Simulation summary

At the ωB97M-V/SMD//B3LYP-D4 level, HF attack on Si(OH)3-H with Si–H cleavage in water (3 further explicit waters, etchant at 1 mol/L, associative path) (remark: this method missed its lab check) shows an electronic energy of the reactant complex relative to the isolated reactants of -35.3 kJ/mol, a ΔEel(separated reactants → TS1, Si–F formation + 2 H transfers) of -3.7 kJ/mol, a ΔE_elec of the intermediate (adduct) vs. separated reactants of -21.8 kJ/mol, an electronic energy at the second saddle point (breaking Si···H bond, transfer of H) with the separated reactants taken as zero of 16.9 kJ/mol and a product complex (PC) electronic energy relative to infinitely separated reactants of -121.1 kJ/mol.
According to ωB97M-V/SMD//B3LYP-D4, F⁻-induced Sn–O bond scission in the SnO2 model cluster Sn(OH)3-OSn(OH)3 in water (2 further explicit waters, etchant at 1 mol/L, a path on which the metal first binds the new group) (remark: this method missed its lab check; includes the metal's uptake of water; the metal may hold too few waters; forms with a further bridge, which can be much lower, were left out) has an electronic energy of the reactant complex relative to the isolated reactants of -135.8 kJ/mol, an electronic energy of the first transition state (Sn–F bond formation with hydrogen transfer) with respect to the isolated reactants of -122.3 kJ/mol, an electronic energy of the intermediate (bond intact, new non-water ligand on the metal) relative to separated reactants of -189.2 kJ/mol, an electronic energy of the second saddle point (Sn-O breaking) relative to the separated-reactant asymptote of -143.7 kJ/mol and a product complex (PC) electronic energy relative to infinitely separated reactants of -153.9 kJ/mol.
At the ωB97M-V/SMD//B3LYP-D4 level, rupture of the Si–O bond of Si(OSiH3)F2-OSiH3 (a molecular model of SiO2) by F⁻-assisted water attack in aqueous medium (3 further explicit waters, etchant at 1 mol/L, associative path) (remark: this method missed its lab check) shows an electronic energy of the reactant complex relative to the isolated reactants of -53.0 kJ/mol, a relative electronic energy of TS1 (Si–O bond forming, separated reactants = 0) of -31.6 kJ/mol, an electronic energy ΔE of the first intermediate (an adduct) with the separated reactants as zero of -54.8 kJ/mol, an electronic energy of the hydrogen-transfer transition state (TS2) referenced to the infinitely separated reactants of -42.2 kJ/mol, a ΔE_elec of INT2 (adduct) vs. separated reactants of -67.8 kJ/mol and an electronic energy of transition state 3, where the silicon–oxygen bond breaks and hydrogen is transferred, relative to infinitely separated reactants of -32.5 kJ/mol.
According to ωB97M-V/SMD//B3LYP-D4, Si-H cleavage by HF2⁻(aq) in SiH2(SiH3)-H (cluster model for Si) (3 further explicit waters, etchant at 1 mol/L, associative path) (remark: this method missed its lab check) has an electronic energy of the reactant complex relative to the isolated reactants of -15.7 kJ/mol, a ΔEel(separated reactants → TS1, Si–F formation + 2 H transfers) of 15.6 kJ/mol, a ΔE_elec of the intermediate (adduct) vs. separated reactants of 11.0 kJ/mol, an electronic energy at the second saddle point (breaking Si···H bond, transfer of H) with the separated reactants taken as zero of 24.9 kJ/mol and a product complex (PC) electronic energy relative to infinitely separated reactants of -91.0 kJ/mol.